First-principles data

SiH2SiH2 adsorbed on Si-terminated PtSi(011) (axes b < a < c) by optB88-vdW//rev-vdW-DF2 (remark: the same calculation in rev-vdW-DF2 missed its lab check) → formation energy relative to SiH4(g) and H2(g) -1.46 eV
amorphous Si3N4 with 4.3×10¹⁴ cm⁻² NH2 and 4.3×10¹⁴ cm⁻² NH, (cyclopentadienyl)tris(dimethylamido)hafnium adsorbed on a full inhibitor layer of butanoic acid (bound by nPrCOOH + NH2* → C4H7O2* + NH3; 4.3 per nm²), 1.16 nm² cell by rev-vdW-DF2//r2SCAN+rVV10 (remark: not checked against measurements; one patch of a glass that a learned potential made; the slab has a lower form) → molecular adsorption energy (negative if bound) -0.78 eV
antifluorite Rh2P, r2SCAN structure by r2SCAN with spin–orbit coupling + Boltzmann transport with a constant mean free path (remark: the same calculation in r2SCAN missed its lab check) → apparent carrier conc. n_Hall at 295 K (from magnitude of avg. RH) 2.54 ×10²² cm⁻³, 295 K Hall mobility per nm of MFP 2.55 cm²/Vs
NH2/OH/NH-terminated amorphous Si2N2O (1.7, 3.4 and 3.4 groups/nm², respectively), SiCl4 adsorbed, 1.18 nm² cell, gas at 10 Pa by transition-state theory on HSE06-D3(BJ)//r2SCAN+rVV10 (remark: not checked against measurements; one patch of a glass that a learned potential made; the slab has a lower form) → lg θeq for molecular adsorption at 250 °C, with no reactions considered -7.1
gaseous Ge(GeH3)Cl2, name: dichloro(germyl)germanium by ωB97M-V//ωB97X-D3(BJ) (remark: not checked against measurements) → AIE 7.46 eV
polar orthorhombic (Pca21) Hf0.5Zr0.5O2 with Cd on 3.12% of the cation sites and compensating vacancies on 1.56% of the O sites, stress-free, one quasi-random Zr16Hf15CdO63 cell, single domain, axis 1 the long one and 3 along the polarization as counted from fluorite by r2SCAN+rVV10 (remark: not checked against measurements) → piezoelectric stress constant e33 -1.34 C/m², piezoelectric stress constant e31 -1.34 C/m², piezoelectric stress constant e32 -1.60 C/m², piezoelectric stress constant e15 -0.17 C/m², piezoelectric stress constant e24 0.65 C/m²
clean Si-Co-Si trilayer-terminated CoSi2(111), surface Si atom (bonded to 3 Co and 2 Si, and to Cl and Zr of the adsorbate; level with the adsorbate-free surface's top heavy atom; one of 2 alike) beside intact adsorbed ZrCl4, coverage 0.91 per nm² by PBEsol ΔSCF on r2SCAN+rVV10 geometries (remark: its lab check passed, but had no case like this; at best metastable, as a reacted form is lower) → binding energy Eb of the silicon 2p3/2 level with respect to the Fermi energy after calibration to one experimental line 99.62 eV, binding energy offset of the silicon 2p3/2 photoemission peak from the substrate's own peak 0.04 eV
HfN (No. 225), W_i center by PBEsol on r2SCAN geometries (remark: not checked against measurements) → dissolution energy of W, referenced to bulk W 11.69 eV
gas-phase dissociative ionization e⁻ + MoCp2Br → MoCp2⁺ + Br + 2 e⁻ by PBE0-D3(BJ)//ωB97X-D3(BJ) (remark: not checked against measurements) → thermodynamic threshold energy at 0 K 8.75 eV
α-cristobalite SiO2(101) with 4.9 single silanols per nm², etch step (*NH)3SiF + H2O(g) → (*NH)2SiF(OH) + *NH2 (H2O breaking the Si-N back bond; NH in place of three of the site's O neighbours), 1.63 nm² cell by HSE06-D3(BJ)//r2SCAN+rVV10 (remark: r2SCAN+rVV10 missed its lab check on barriers) → activation energy from the adsorbed state 1.57 eV, transition-state energy relative to the separated reactants 0.87 eV, reverse barrier 0.85 eV
AlN(10-10) surface with one terminal Al-F bond per top-layer Al and one terminal N-H bond per top-layer N, etch step *AlF + *NH + HF(g) + H2O(g) → *AlF-F + *NH-H + H2O(g) (HF splitting its H-F bond over AlF and NH, with H2O as the proton's relay), 0.93 nm² cell by HSE06-D3(BJ)//r2SCAN+rVV10 → calculated initial thin-slab band gap including surface states 6.05 eV, slab HOMO energy vs. vacuum before the reaction step -9.18 eV, E_LUMO − E_vac of the slab before reaction -3.14 eV, calculated thin-slab band gap including surface states after the reaction step and removal of any gaseous product 6.04 eV, vacuum-referenced energy of the slab's highest occupied state after reaction and desorption of any volatile product -9.42 eV, bottom of the slab's unoccupied states relative to vacuum at the end of the step, with any evolved gas removed -3.38 eV
porous OSG (SiCOH) with CH3/Si = 2/3 (Si27C18O45H54 cell), reaction Si-CH3 + H2 → Si-H + CH4 of one molecule with one Si-CH3 bond, at one 1.84 Å bond picked for a low transition state, with the attacked Si bonded to 3 O and 1 C, and the leaving C to 3 H and 1 Si at angles of 110°, 111° and 111° to the bond by r2SCAN+rVV10 (remark: this method missed its lab check on reaction energies; the glass is a bond-switching model) → ΔE_rxn (vs. free molecule + empty glass, by-product removed to the gas phase, negative = favourable) -0.06 eV